{"formula": "In-Ga-Zn oxide (amorphous, 1:3:6 metal atomic ratio)", "case": "84 O atoms, non-defective cell, melt-quench realization 5", "xc": "DFT-r2SCAN", "remark": "not checked against measurements; a learned potential made the glass", "standard deviation of the initial-state O 1s core-level shift across atoms [eV]": 0.36, "lowest initial-state O 1s core-level shift (CLS) with respect to the mean binding energy [eV]": -0.82, "maximum initial-state O 1s binding-energy shift relative to the mean over these atoms [eV]": 1.12}
{"formula": "amorphous indium-zinc oxide (1:2 In:Zn)", "case": "84 O atoms, non-defective cell, melt-quench realization 6", "xc": "DFT-r2SCAN", "remark": "not checked against measurements; a learned potential made the glass", "standard deviation of the initial-state O 1s core-level shift across atoms [eV]": 0.25, "lowest initial-state O 1s core-level shift (CLS) with respect to the mean binding energy [eV]": -0.54, "maximum initial-state O 1s binding-energy shift relative to the mean over these atoms [eV]": 0.61}